When a (100) slab of SrPtAl₂Si (I4mm) (slab thickness = 8.4 Å) is calculated with HSE06, the work function Φ is 3.84 eV.
When a (101̄0) slab of La₂AsTe (R3̄m) (slab thickness = 11.4 Å) is calculated with r²SCAN, the work function Φ is 3.29 eV.
We ran rev-vdW-DF2 on a (112̄0) slab of Hf₂CSb (R3̄m) (slab thickness = 5.1 Å) and found that its work function Φ is 4.42 eV.
We ran WC on the (100) surface of Nb2CuSi2 (Immm) (3.7 Å film) and found that its work function Φ is 3.96 eV.
When a (101̄0) slab of Fe₇GaAl₄ (P3̄m1) (slab thickness = 7.0 Å) is calculated with mBEEF (remark: doubtful: the cells may differ in a second way, such as a distortion that only some of them made, so their differences needn't come from the stated change), the work function Φ is 4.49 eV.
We ran r²SCAN on a (100) slab of La₂Zn₂In (P4/mbm) (slab thickness = 7.2 Å) and found that its work function Φ is 2.65 eV.
When a (110)-oriented slab of Mg₄AgIn₅ (thickness ≈ 9 Å) is calculated with r²SCAN, the work function Φ is 4.03 eV.
When the (100) surface of LaRhSn2 (Cmcm) (4.5 Å film) is calculated with HSE06, the work function Φ is 3.44 eV.
When a (100) slab of YOs₂Si₂ (I4/mmm) (slab thickness = 8.2 Å) is calculated with LDA, the work function Φ is 4.76 eV.
When a (110) slab of ZrTa₂Fe₃ (P4/mmm) (slab thickness = 8.6 Å) is calculated with r²SCAN, the work function Φ is 4.32 eV.
When the (001) surface of In2Se (Cmcm) (15.0 Å film) is calculated with LDA, the work function Φ is 4.45 eV.
We ran PBEsol on a (10-10) film of BaCu2Al (about 7 Å thick (on the ordered crystal's own axes)) and found that its work function Φ is 3.17 eV.
When a (112̄0) slab of EuPdP (P6₃/mmc) (slab thickness = 6.2 Å) is calculated with HSE06 (remark: doubtful: the cells may be in different spin or electronic states, so their differences needn't come from the stated change), the work function Φ is 3.88 eV.
When a (112̄0) slab of TiNbAlN (P6̄m2) (slab thickness = 4.5 Å) is calculated with GAM, the work function Φ is 3.58 eV.
We ran r²SCAN on a (100) slab of IrB (Cmcm) (slab thickness = 8.1 Å) and found that its work function Φ is 4.99 eV.
We ran LDA on a (101̄0) slab of TiMoN₂ (P3̄m1) (slab thickness = 9.8 Å) and found that its work function Φ is 4.54 eV.
We ran r²SCAN on the (0001) surface of Mg3YSc3 (P63/m) (7.8 Å film) and found that its work function Φ is 3.67 eV.
When a (001) slab of NiAuSn₄ (P2₁/c) (slab thickness = 13.2 Å) is calculated with r²SCAN, the work function Φ is 4.44 eV.
When the (11-20) surface of BaPd2Ge (P63/mmc) (10.9 Å film) is calculated with HSE06, the work function Φ is 3.14 eV.
When the (100) surface of AgAl3 (P4/nmm) (10.1 Å film) is calculated with HISS, the work function Φ is 4.18 eV.
We ran r2SCAN+SOC on the (001) surface of WRh2 (I41/amd) (11.5 Å film) and found that its work function Φ is 4.97 eV.
When a (110)-oriented slab of Mg₃PdZn (roughly 9 angstroms thick, using the ordered phase's crystallographic axes, outermost magnesium atoms replaced by aluminum) is calculated with PBEsol, the work function Φ is 3.93 eV.
We ran BEEF-vdW on a (010)-oriented slab of LiFePb₂O₆ (ca. 8 Å thick, in the ordered crystal's own setting) (remark: not the ground state) and found that its work function Φ is 5.30 eV.
We ran r2SCAN+rVV10 on a (010) slab of TiSi (Cmmm) (slab thickness = 6.2 Å) and found that its work function Φ is 3.61 eV.